Calculated properties

Calculations on ReB2-type tungsten diboride [P6_3/mmc, No. 194] with r2SCAN yield a 11 component of the elastic stiffness tensor in Voigt notation of 611 GPa, a 12 component of the elastic stiffness tensor in Voigt notation of 173 GPa, a 13 component of the elastic stiffness tensor in Voigt notation of 100 GPa, a 33 component of the elastic stiffness tensor in Voigt notation of 977 GPa and a 44 component of the elastic stiffness tensor in Voigt notation of 291 GPa.
With r2SCAN+U, we obtain for monoclinic Ca2 O4 V1 [P2_1/c, No. 14] a 46 component of the elastic stiffness tensor in Voigt notation of -11.9 GPa.
Calculations on Zr4C3 [C2/m] with r2SCAN yield a 11 component of the elastic stiffness tensor in Voigt notation of 337 GPa, a 12 component of the elastic stiffness tensor in Voigt notation of 95.4 GPa, a 13 component of the elastic stiffness tensor in Voigt notation of 89.5 GPa, a 22 component of the elastic stiffness tensor in Voigt notation of 344 GPa, a 23 component of the elastic stiffness tensor in Voigt notation of 91.3 GPa and a 33 component of the elastic stiffness tensor in Voigt notation of 339 GPa.
With r2SCAN, we obtain for FeGeSe [P21/c] a 44 component of the elastic stiffness tensor in Voigt notation of 137 GPa, a 55 component of the elastic stiffness tensor in Voigt notation of 126 GPa, a 66 component of the elastic stiffness tensor in Voigt notation of 75.6 GPa, a 15 component of the elastic stiffness tensor in Voigt notation of 2.0 GPa, a 25 component of the elastic stiffness tensor in Voigt notation of -1.1 GPa and a 35 component of the elastic stiffness tensor in Voigt notation of 1.8 GPa.
With r2SCAN, we obtain for TbTaO4 [P2/c] a 44 component of the elastic stiffness tensor in Voigt notation of 68.2 GPa, a 55 component of the elastic stiffness tensor in Voigt notation of 77.2 GPa, a 66 component of the elastic stiffness tensor in Voigt notation of 76.4 GPa, a 15 component of the elastic stiffness tensor in Voigt notation of 19.9 GPa, a 25 component of the elastic stiffness tensor in Voigt notation of -7.9 GPa and a 35 component of the elastic stiffness tensor in Voigt notation of 12.6 GPa.
Calculations on rhombohedral Ni4 Ti3 Zn1 [R-3m, No. 166] with r2SCAN yield a 11 component of the elastic stiffness tensor in Voigt notation of 264 GPa, a 12 component of the elastic stiffness tensor in Voigt notation of 138 GPa, a 13 component of the elastic stiffness tensor in Voigt notation of 118 GPa, a 33 component of the elastic stiffness tensor in Voigt notation of 263 GPa, a 44 component of the elastic stiffness tensor in Voigt notation of 40.1 GPa and a 14 component of the elastic stiffness tensor in Voigt notation of -5.8 GPa.
With r2SCAN, we obtain for tetragonal ordered SrMg0.8Zn0.2 [P4/mmm, No. 123] a 11 component of the elastic stiffness tensor in Voigt notation of 32.7 GPa, a 12 component of the elastic stiffness tensor in Voigt notation of 15.0 GPa, a 13 component of the elastic stiffness tensor in Voigt notation of 17.6 GPa, a 33 component of the elastic stiffness tensor in Voigt notation of 29.8 GPa, a 44 component of the elastic stiffness tensor in Voigt notation of 21.8 GPa and a 66 component of the elastic stiffness tensor in Voigt notation of 18.2 GPa.
Calculations on tetragonal Al2 Au1 Mn1 [P4/mmm, No. 123] with r2SCAN yield a 11 component of the elastic stiffness tensor in Voigt notation of 201 GPa, a 12 component of the elastic stiffness tensor in Voigt notation of 84.1 GPa, a 13 component of the elastic stiffness tensor in Voigt notation of 88.9 GPa, a 33 component of the elastic stiffness tensor in Voigt notation of 160 GPa, a 44 component of the elastic stiffness tensor in Voigt notation of 70.6 GPa and a 66 component of the elastic stiffness tensor in Voigt notation of 69.9 GPa.
With r2SCAN, we obtain for cubic Ga2 In6 O8 Pt1 [Fm-3m, No. 225] a 11 component of the elastic stiffness tensor in Voigt notation of 262 GPa, a 12 component of the elastic stiffness tensor in Voigt notation of 85.3 GPa and a 44 component of the elastic stiffness tensor in Voigt notation of 45.3 GPa.
With r2SCAN+rVV10, we obtain for C6H13Cl2NO [P-1] a 45 component of the elastic stiffness tensor in Voigt notation of -0.5 GPa, a 46 component of the elastic stiffness tensor in Voigt notation of -1.3 GPa and a 56 component of the elastic stiffness tensor in Voigt notation of 0.4 GPa.
With r2SCAN+rVV10, we obtain for monoclinic C6H6ClN5 [P2_1, No. 4] a 44 component of the elastic stiffness tensor in Voigt notation of 6.9 GPa, a 55 component of the elastic stiffness tensor in Voigt notation of 15.8 GPa, a 66 component of the elastic stiffness tensor in Voigt notation of 9.6 GPa, a 15 component of the elastic stiffness tensor in Voigt notation of 9.2 GPa, a 25 component of the elastic stiffness tensor in Voigt notation of -0.9 GPa and a 35 component of the elastic stiffness tensor in Voigt notation of 8.3 GPa.
Calculations on hexagonal Al1 Ga1 Sr1 [P-6m2, No. 187] with r2SCAN yield a 11 component of the elastic stiffness tensor in Voigt notation of 111 GPa, a 12 component of the elastic stiffness tensor in Voigt notation of 30.2 GPa, a 13 component of the elastic stiffness tensor in Voigt notation of 17.4 GPa, a 33 component of the elastic stiffness tensor in Voigt notation of 71.7 GPa and a 44 component of the elastic stiffness tensor in Voigt notation of 28.0 GPa.